Calculated properties

Compound; Symmetry; Theory; Result
V6CN3; R3; r2SCAN; C15 0.3 GPa
PtInGe; C2/m; r2SCAN; "occupation n_5d per Pt atom 8.9; centroid of the occupied Pt 5d PDOS (EF = 0) -3.97 eV; occupation n_5s per In atom 1.2; centroid of the occupied In 5s PDOS (EF = 0) -5.59 eV; occupation n_5p per In atom 1.9; centroid of the occupied In 5p PDOS (EF = 0) -3.99 eV"
Hf3Zr2Bi2; C2/m; r2SCAN; "mean atoms-in-molecules (AIM) basin volume for Hf 21.0 Å^3; mean atoms-in-molecules (AIM) basin volume for Zr 19.5 Å^3; mean atoms-in-molecules (AIM) basin volume for Bi 31.6 Å^3"
Hf2Co3Al; P63/mmc; r2SCAN; "Bader partial charge averaged over Hf sites 1.38 e; Bader partial charge averaged over Co sites -1.42 e; Bader partial charge averaged over Al sites 1.48 e"
LaPt2Al2; P4/nmm; r2SCAN; "NN Pt–Al separation 2.51 Å; NN La–Pt separation 3.31 Å"
Rb2KMn3Br9; R-3m; r²SCAN+U+rVV10; "occupation n_4p per Br atom 5.7; bromine 4p band centre (filled states only, valence band top at zero) -1.91 eV"
LaPt2Al4Si; P4/nmm; r2SCAN; "occupation n_3p per Al atom 2.1; centroid of the occupied Al 3p PDOS (EF = 0) -3.77 eV; occupation n_3p per Si atom 3.0; centroid of the occupied Si 3p PDOS (EF = 0) -3.05 eV"
MnPS; P21/c; HSE06; computed VBM–CBM gap 0.72 eV
MgPd4Au3; I4/mmm; r2SCAN; "NN Mg–Pd separation 2.78 Å; NN Pd–Au separation 2.78 Å"
Pr2WN4; Fddd; r2SCAN; effective mass of electrons 0.36 m_e
PbGa2Cl2F6; P-3m1; r²SCAN+rVV10 shifted to the HSE06 gap; "zero-frequency electronic refractive index 1.56; high-frequency dielectric constant 2.43; n(589 nm) 1.58; birefringence Δn at long wavelengths 0.058; birefringence (λ = 589 nm) 0.062; V-number 46"
Li4Mg2HgTl; P-4m2; r2SCAN; "electric field gradient Vzz at Mg 0.08 ×10²¹ V/m²; EFG asymmetry (Mg) 0.96; Mg NQCC (absolute value) 0.404 MHz; frequency of the uppermost Mg NQR line 0.108 MHz"
Sr3Rh4Si4; I-43m; r2SCAN; "occupation n_4d per Rh atom 8.5; centroid of the occupied Rh 4d PDOS (EF = 0) -2.97 eV; occupation n_3p per Si atom 3.0; centroid of the occupied Si 3p PDOS (EF = 0) -3.08 eV"
Cs2KCa2Cl7; I4/mmm; r²SCAN+rVV10; formation enthalpy -2.58 eV atom⁻¹
Cs2RhVS4; Fddd; r²SCAN+rVV10; "NN V–S separation 2.19 Å; NN Rh–S separation 2.33 Å; NN Cs–S separation 3.50 Å"
Cs2K2PuO6; C2/m; r²SCAN+SOC; "spin splitting of the valence band 0.00 meV; valence-band spin-splitting strength αv 0.00 eV Å; conduction-band spin splitting 0.00 meV; conduction band spin splitting parameter αc 0.00 eV Å"
Tl2WO4; P-3m1; r2SCAN; "DOS effective mass md* of the conduction band 3.7 m_e; effective density of states in the conduction band at 300 K 1.8e+20 per cm³; energy separation between the two lowest conduction bands 0.20 eV; effective mass of holes 2.3 m_e; hole density-of-states effective mass 6.3 m_e; effective valence band density of states (300 K) 4e+20 per cm³"
Er5Au2Bi; I4/mcm; r2SCAN; electronic DOS at the Fermi energy 0.78 per eV per atom
KZn2(BO3)Cl2; R32; r2SCAN; "Cl NQCC (absolute value) 18.6 MHz; frequency of the uppermost Cl NQR line 9.30 MHz"
Nb3GaN; Cmcm; r2SCAN; "C11 326 GPa; C12 182 GPa; C13 162 GPa; C22 297 GPa; C23 138 GPa; C33 401 GPa"
Zr10Al3Sb3; P-62m; r2SCAN; bulk elastic modulus 113 GPa
SnGe2Te2Se; Cmc21; HSE06; computed VBM–CBM gap 0.83 eV
FrH2I; Pmmn; r²SCAN+rVV10 shifted to the HSE06 gap; "refractive index for 589 nm light polarised parallel to the a-axis 1.74; index of refraction along b at a wavelength of 589 nm 1.79; nc(589 nm) 1.76"
Rb2NaAmCl6; C2/m; r²SCAN+rVV10; "occupation n_4p per Rb atom 6.0; rubidium 4p band centre (filled states only, valence band top at zero) -9.99 eV; occupation n_6d per Am atom 1.9; occupation n_5f per Am atom 6.2; americium 5f band centre (filled states only, valence band top at zero) -0.65 eV; occupation n_3p per Cl atom 5.6"